Computed values

BeZn3Te4 (I-42m) (+2% biaxial strain in the (001) plane, other dimensions held) was studied in WC, where its energy relative to the unstrained cell equals 6.656 meV/atom and its mean in-plane stress, positive in tension equals 2.191 GPa. trigonal Se (P3121) (-3% biaxial strain in the (10-10) plane, other dimensions held) was studied in r2SCAN+D4, where its energy relative to the unstrained cell equals 12.37 meV/atom and its mean in-plane stress, positive in tension equals -2.436 GPa. In2TeSe (#8) (+3% uniaxial strain parallel to [010]) was studied in r2SCAN+D3(BJ), where its energy relative to the unstrained cell equals 3.569 meV/atom and its uniaxial stress, positive in tension equals 1.273 GPa. Al3InP3Sb (#25) (+1.5% (001) biaxial strain) was studied in LDA, where its energy relative to the unstrained cell equals 3.380 meV/atom and its mean in-plane stress, positive in tension equals 1.535 GPa. Within rVV10, In2Sb2S3Se3 (#160) (-2% (0001) biaxial strain) is found to have an energy relative to the unstrained cell of 6.527 meV/atom and a mean in-plane stress, positive in tension of -2.068 GPa. Within PBEsol, InRbO2 (#166) (+3% [0001] uniaxial strain, lateral dimensions fixed) is found to have an energy relative to the unstrained cell of 6.473 meV/atom and a uniaxial stress, positive in tension of 4.816 GPa. Within PET-MAD-S 1.6 (machine-learned potential), Sn2Rh (#225) (-1% (001) biaxial strain) is found to have an energy relative to the unstrained cell of 1.791 meV/atom and a mean in-plane stress, positive in tension of -1.369 GPa. SnLaRbBr6 (#149) (+2% (11-20) biaxial strain) was studied in r2SCAN, where its energy relative to the unstrained cell equals 0.981 meV/atom and its mean in-plane stress, positive in tension equals 0.191 GPa. Within PET-OMat-S (machine-learned potential), hexagonal close-packed Lu (+3% (11-20) biaxial strain) is found to have an energy relative to the unstrained cell of 13.47 meV/atom and a mean in-plane stress, positive in tension of 2.442 GPa. Al3AgAs2Te2 (#115) (under biaxial strain of +1.6% in the (100) plane, other dimensions fixed) was studied in r2SCAN, where its energy relative to the unstrained cell equals 5.880 meV/atom and its mean in-plane stress, positive in tension equals 2.131 GPa. Within rVV10, Mo3S3Se2Te (P3m1) (+0.8% uniaxial strain along [1-100]) is found to have an energy relative to the unstrained cell of 0.606 meV/atom and a uniaxial stress, positive in tension of 1.188 GPa. Within PBEsol, BSi2As (#122) (-0.75% (001) biaxial strain) is found to have an energy relative to the unstrained cell of 1.264 meV/atom and a mean in-plane stress, positive in tension of -1.641 GPa.